DFT results

- clean Ru(0001), reaction HfCp(NMe2)3 → Hf(C5H5)(NMe2)2* + NMe2* (HfCp(NMe2)3 = (cyclopentadienyl)tris(dimethylamido)hafnium) at a full inhibitor layer of butanal (bound by butanal → C4H7O* + ½ H2; 3.8 per nm²), less one molecule per cell,, surface cell area 1.57 nm², p = 10 Pa: transition-state theory on optB88-vdW//r2SCAN+rVV10 (remark: not checked against measurements; from a constrained structure, not a true saddle; the inhibitors move aside, over an unknown barrier; the product can fall back, so it assumes a further step that takes 1 s; the top may be a constrained point on the way into the layer; with estimated vibrations) common logarithm of the net per-site reaction rate in s⁻¹ at 150 °C, competition from other reactions ignored -6.1, common logarithm of the net per-site reaction rate in s⁻¹ at 250 °C, competition from other reactions ignored -7.0, common logarithm of the net per-site reaction rate in s⁻¹ at 350 °C, competition from other reactions ignored -9.1